DFT results

Crystal & Space group & Method & Formation energy [eV atom⁻¹] \\
\hline
N3P5Sn4 & R3 & r²SCAN & 0.2 \\
MgSe6Zn5 & Cm & r²SCAN & -0.9 \\